Simulation summary

tetragonal CuNi2Ir3 [P4mm] by r2SCAN meta-GGA → calculated band-gap energy 0.00 eV
tetragonal AgCo2Ru2 [I4mm] by DFT (PBEsol) → bulk modulus K 228 GPa
rhombohedral germanium carbide (GeC) [R3m] by r2SCAN meta-GGA → cell parameter a 3.228 Å, length of lattice vector c 71.39 Å, mass per unit volume 5.892 g/cc, average nearest-neighbor distance ⟨dNN⟩ 1.977 Å, shortest interatomic distance involving Ge 1.977 Å
tetragonal SrSb4O6Br2 [I4/mmm], +1.5% (001) biaxial strain by rVV10 → cell volume per atom 18.8 Å³/atom